Calculated properties

Formula  Space group  System  Functional  d<sub>NN</sub>(C–F) at q = -4 [angstrom]  Displacement of C from the lattice site in charge state -4 [angstrom]
α-AlF3  R-3c  C on Al's site  HSE06  1.57  1.84